- RuPdSi4 (space group R-3m), (11-20) surface, 8.1 Å film: MACE-MPA-0 (machine-learned potential) surface energy 1.11 J/m²
- PdPtTe₂(010) (space group P2₁/m), 8.0 Å film: DFT-PBEsol surface energy 0.72 J/m²
- SnGeO₄(001) (space group P2₁/c), 10.2 Å film: SevenNet-0+D3(BJ) (machine-learned potential) surface energy 1.53 J/m²
- Co₂CSe(100) (space group Pmn2₁), 8.3 Å film: AM05 (remark: doubtful: it includes the strain energy of another functional's geometry) surface energy 0.62 J/m²
- scandium aluminate(112̄0) (space group R3c), 10.2 Å film: r²SCAN+D3(BJ) surface energy 1.96 J/m²
- NiCuO₄(110) (space group Imma), 6.0 Å film: DFT-PBEsol surface energy 0.87 J/m²
- PdNiGeSi(110) (space group Pmm2), 9.3 Å film: DFT-PBE (remark: doubtful: it includes the strain energy of another functional's geometry) surface energy 0.75 J/m²
- cubic potassium hexabromoplatinate(111) (space group Fm3̄m), 11.5 Å film: SCAN (remark: doubtful: it includes the strain energy of another functional's geometry) surface energy 0.08 J/m²
- Pd2Pt4Ge3 (space group Amm2), (010) surface, 11.5 Å film: DFT-PBE surface energy 1.28 J/m²
- Pt3Se4Te2 (space group C2/m), (010) surface, 3.9 Å film: DFT (LDA) (remark: doubtful: it includes the strain energy of another functional's geometry) surface energy 0.61 J/m²
- Hf (space group Fm-3m), (110) surface, 9.4 Å film: DFT-PBEsol surface energy 1.93 J/m²
- rutile stannic oxide(100) (space group P4₂/mnm), 9.5 Å film: DFT-PBEsol surface energy 1.29 J/m²
- B1 lanthanum antimonide(110), 6.8 Å film: DFT-r2SCAN (remark: doubtful: it includes the strain energy of another functional's geometry) surface energy 1.07 J/m²
- LiNbS₃(112̄0) (space group R3c), 12.6 Å film: DFT (LDA) (remark: doubtful: it includes the strain energy of another functional's geometry) surface energy 0.56 J/m²
- Ta2WN3 (space group P-62m), (10-10) surface, 8.9 Å film: PET-MAD-S 1.6 (machine-learned potential) surface energy 2.96 J/m²
- InAl₂P₃(100) (space group Cmc2₁), 6.0 Å film: DFT-PBE surface energy 0.80 J/m²
- SrPd₂As₂(100) (space group P4/nmm), 6.7 Å film: PET-OMAD-S (machine-learned potential) surface energy 0.76 J/m²
- Zr3C2N (space group P-31m), (10-10) surface, 4.9 Å film: MACE-MPA-0 (machine-learned potential) surface energy 2.67 J/m²
- HfMoAs₄(010) (space group Cm), 5.0 Å film: DFT-r2SCAN (remark: doubtful: it includes the strain energy of another functional's geometry) surface energy 1.57 J/m²
- chalcopyrite silver indium diselenide(110), 13.1 Å film: PET-MAD-S 1.6+D3(BJ) (machine-learned potential) surface energy 0.46 J/m²
- MgCd2S3 (space group Pmn21), (100) surface, 6.1 Å film: PET-MAD-S 1.6 (machine-learned potential) surface energy 0.57 J/m²
- Cd₄ZnTe₅(100) (space group Imm2), 9.2 Å film: DFT-PBE surface energy 0.20 J/m²
- GeSi₂N₄(010) (space group P2₁/m), 7.4 Å film: DFT (LDA) surface energy 2.83 J/m²
- alpha-cesium chloride(110), 5.7 Å film: DFT-r2SCAN (remark: doubtful: it includes the strain energy of another functional's geometry) surface energy 0.18 J/m²
- NaAgH₂F₄(010) (space group C2/m), 5.3 Å film: DFT-PBEsol surface energy 0.22 J/m²
- C49 zirconium disilicide(001), 3.7 Å film: DFT-PBEsol surface energy 1.80 J/m²
- gamma-TiCu(100) (space group P4/nmm), 10.9 Å film: PET-MAD-S 1.6 (machine-learned potential) surface energy 2.33 J/m²
- CaAgGaSb₂(112̄0) (space group P3m1), 4.5 Å film: DFT-PBEsol surface energy 0.44 J/m²
- lead(II) iodide(001) (space group P4₂/mnm), 4.7 Å film: MACE-MPA-0 (machine-learned potential) surface energy 0.08 J/m²
- PdNiSi₂(010) (space group P2₁/m), 6.8 Å film: SevenNet-l3i5 (machine-learned potential) surface energy 1.42 J/m²
- zinc-blende mercuric selenide(110) (space group F4̄3m), 17.4 Å film: r²SCAN+rVV10 (remark: doubtful: it includes the strain energy of another functional's geometry) surface energy 0.28 J/m²
- IrCu (space group R-3m), (11-20) surface, 8.0 Å film: PET-OMAD-S (machine-learned potential) surface energy 2.60 J/m²